Simulation summary

We ran DD-RSH-CAM on the Zr_Cd defect in ordered Mg₀.₇₅Cd₀.₂₅Te (space group P4̄3m) (ordered alloy) and found that its Zr–Te nearest-neighbour bond length for charge +2 is 2.76 Å, its off-center displacement of Zr (charge state +2) is 0.01 Å, its Zr–Te nearest-neighbour bond length for charge 0 is 2.88 Å and its off-center displacement of Zr (charge state 0) is 0.00 Å.